At the r2SCAN level, a (10-11)-oriented surface of LiSnAs in R-3m, #166 (7.2 Å thin film) shows an electron affinity of 3.29 eV. According to r2SCAN, a neutral missing Te atom in a sheet of ordered SnS1.5Te0.5 (36-atom host supercell) (remark: doubtful) has a work function of 5.00 eV. At the PBEsol level, S at the Cl position in K4HClBr2 in P2/m, #10 (substituted fraction x = 1/4) shows a substitution energy of 3.37 eV. At the MACE-MPA-0 (machine-learned potential) level, a neutral N vacancy (next to 1 Mo and 3 Nb) in Nb2MoAl3N6 in P3m1 (48-atom cell, from the pure elements) shows a defect formation energy of 1.45 eV.